DFT results

Formula	Case	Functional	Remark	Added area-specific resistance vs. the undoped boundary [fΩ m²]	Area-specific resistance [fΩ m²]	Electron reflection coefficient R (mean) [%]	G/A (Landauer) [×10¹⁵ S/m²]
grain-boundary Si in bcc Mo (Σ5 (001) twist)	substituting for Mo, 2.01 solute atoms per nm²	r2SCAN + Landauer transport	this method missed its lab check on pure metals' clean boundaries; may not be converged	-0.030	1.09	57.3	0.5266
Mn guest atoms at the symmetric (10-13)[1-210] tilt boundary of hcp Ru	substituting for Ru, 1.5 solute atoms per nm²	LDA + Landauer transport	the same calculation in r2SCAN missed its lab check on pure metals' clean boundaries; the functionals differ widely on the added resistance; what a magnetic solute adds depends strongly on the functional; may not be converged	0.016	0.335	37.1	1.107
C at the Σ5 (310)[001] symmetric tilt grain boundary in fcc Cu	interstitial, 1.24 solute atoms per nm²	r2SCAN + Landauer transport	this method missed its lab check on pure metals' clean boundaries	0.148	0.301	25.7	0.8516